DFT results

compound  symmetry  theory  K_0 [GPa]
Ba2 O6 Ta1 Ti1  P4/mmm  DFT (PBE)  164
Al2 As1 B1 Sb2  P3m1  DFT (PBE)  64